Computed values

Task: estimate the PBEsol ΔSCF on r2SCAN+rVV10 geometries result for a surface Hf atom (bonded to 6 O, and to O of the adsorbate; 1.9 Å below the adsorbate-free surface's top heavy atom) beside intact adsorbed RuO4 on hydroxylated monoclinic HfO2(-111), with 2.3 terminal OH, 2.3 bridging OH and 2.3 H2O per nm² (coverage 0.76 per nm²) (remark: its lab check passed, but had no case like this; a bond of the surface opens; less sure for a transition metal in a compound).
Answer: core-level Hf 4f7/2 binding-energy shift (relative to the substrate's own line) 0.08 eV